Simulation summary

Ba2SrBi2 (space group P-3m1); r2SCAN+rVV10; bulk over shear modulus 2.35; longitudinal sound speed 2.70 km/s; transverse sound speed 1.41 km/s; mean sound speed 1.57 km/s; Debye temperature 133 K; minimum lattice thermal conductivity 0.25 W/(m K)
CuMg2IrO6 (space group P2_1/c); r²SCAN; bulk over shear modulus 2.13; longitudinal sound speed 5.77 km/s; transverse sound speed 3.10 km/s; mean sound speed 3.46 km/s; Debye temperature 473 K; minimum lattice thermal conductivity 1.4 W/(m K)